Calculated properties

formula  space group  system  functional  remark  result  lab value
NpIrSn  P-62m  -  hybrid DFT (HSE06)  -  magnetization M 1.1 μ_B/atom  -
TiHf2NbO8  Cmmm  neutral V_O (next to 2 Hf and 1 Nb), vs. pure elements, 24 atoms/cell  DFT (PBEsol)  -  formation enthalpy 6.6 eV  -
CaAgO2  C2/m  -  DFT (PBEsol)  -  bulk modulus B0 105 GPa  -
Co2Ga2Sn  P-3m1  Si_Ga, Si doping level: 16.7%  mBEEF  -  N(E) within ~0.4 eV of EF 0.622 states/eV per atom  -
In3GaAl2P6  C222  -  hybrid DFT (HSE06)  -  average volume per atom 23 Å^3/atom  -
Sc3Ag3TeSe5  P31m  -  PET-MAD-S 1.6+D3(BJ) (machine-learned potential)  -  ΔHf -1.2 eV per atom  -
α-AgGaO2  R-3m  Cr substituting for Ga, 25% Cr  hybrid DFT (HSE06)  -  length of lattice vector a 3.004 Å; unit cell dimension c 18.54 Å; avg. dopant–NN distance (6 neighbors) 2.000 Å; atomic volume change ΔΩ/Ω0 -0.005 %  -
HfTa2NbN4  P3m1  -  DFT (r2SCAN)  -  N(E) within ~0.2 eV of EF 0.201 states/eV per atom  -
LuB12  Fm-3m  (001) surface, 3.7 Å film  hybrid DFT (HSE06)  -  WF 6.0 eV  LuB12 (phase not stated): work function 4.3 eV (compact sample, effective value at 1900 K, thermionic emission)
BaMnFeP2(100)  I-4m2  7.6 Å slab  DFT (LDA)  -  N(E) within ~0.2 eV of EF 0.816 states/eV per atom; spin polarization near EF -41.35 %; largest local magnetic moment (spin contribution) 3.079 μ_B  -
CsNa2SbSe4  I-42m  As substituting for Se, 1 in 16  SCAN  -  total magnetization of the cell 1 μ_B; largest local magnetic moment (spin contribution) 0.364 μ_B  -
Sr2In3  C2/m  Hg substituting for In (site 1 of 3), 1 in 18  hybrid DFT (HSE06)  -  N(E) within ~0.4 eV of EF 0.595 states/eV per atom  -
Sr3MnFeO7  I4mm  F_O (next to 1 Fe and 1 Mn), substituted fraction x = 1/28  vdW-DF-cx  doubtful  spin polarization near EF -25.40 %; total magnetization of the cell 26.59 μ_B  -
Sn4Sb3Te  Cmmm  Se_Te, substituted fraction x = 1/4  PET-MAD-S 1.6 (machine-learned potential)  -  ΔE_sub -0.2 eV  -
CoNi  P-6m2  -  TPSS  -  computed electronic band gap 0.0 eV  -
TaNbP2  Pm  -  DFT (r2SCAN)  -  computed electronic band gap 0.0 eV  -
CsVCl6  C2/m  (010) surface, 10.3 Å film  DFT (PBEsol)  -  ionization potential (IP) 7.1 eV  -
Si8Ge3Sn5  P1  B substituting for Si (site 5 of 8), 1 in 16  DFT (PBEsol)  -  ΔE_sub 0.6 eV  -
Hf2Ga2Al  Fdd2  neutral Al_Hf, vs. pure elements, 30 atoms/cell  SevenNet-l3i5 (machine-learned potential)  -  formation enthalpy 1.3 eV  -
Mg2Pt3Ga2  R-3m  neutral Ga_i, cell size N_atoms = 28  hybrid DFT (HSE06)  -  N(E) within ~0.4 eV of EF 0.171 states/eV per atom  -
LaYMn4Si4  P4/mmm  Zn_Mn, substituted fraction x = 1/12  DFT (r2SCAN)  doubtful: the cells may be in different spin or electronic states, so their differences needn't come from the stated change  length of lattice vector a 4.111 Å; unit cell dimension c 10.55 Å; avg. dopant–NN distance (4 neighbors) 2.526 Å; atomic volume change ΔΩ/Ω0 7.273 %  -
BSe  R-3m  nanosheet, 4-layer-thick film  HSE06+D3(BJ)  -  conduction band minimum below the vacuum level 2.6 eV  -
Sc2InN  Cmcm  (001) surface, 9.0 Å film  DFT (PBEsol)  -  WF 3.4 eV  -
Cu2AlBS4(100)  I-4  5.1 Å slab  MS1  doubtful: it includes the strain energy of another functional's geometry  surface formation energy 0.8 J/m2  -
TaNbMoMn(110)  P4mm  13.2 Å slab  hybrid DFT (HSE06)  doubtful: the cells may be in different spin or electronic states, so their differences needn't come from the stated change  N(E) within ~0.2 eV of EF 0.614 states/eV per atom  -
Rb2CaZnF6  Fm-3m  Br_F, substituted fraction x = 1/24  DFT (r2SCAN)  -  avg. dopant–NN distance (2 neighbors) 2.481 Å; atomic volume change ΔΩ/Ω0 4.771 %  -
RbScTe2  R-3m  (11-20) surface, 10.6 Å film  DFT (r2SCAN)  -  conduction band minimum below the vacuum level 3.0 eV  -
Cd2OSe  Pnma  Te_Se, Te doping level: 12.5%  HISS  -  computed largest energy gap near the Fermi level 0.615 eV; computed ε(lowest unoccupied) − ε(highest occupied) 0.615 eV  -
La5RuTe4(001)  I4/m  9.6 Å slab  hybrid DFT (HSE06)  -  WF 3.2 eV  -
Sc3AgAl3Ge2  P-62m  (10-10) surface, 11.7 Å film  DFT (PBEsol)  -  surface formation energy 1.3 J/m2  -
NaAgF2(010)  R-3m  9.8 Å slab  DFT (r2SCAN)  -  computed electronic band gap 2.4 eV  -
YScAu2Ge2(11-20)  P3m1  6.5 Å slab  rMS-RPBEl  -  WF 4.1 eV  -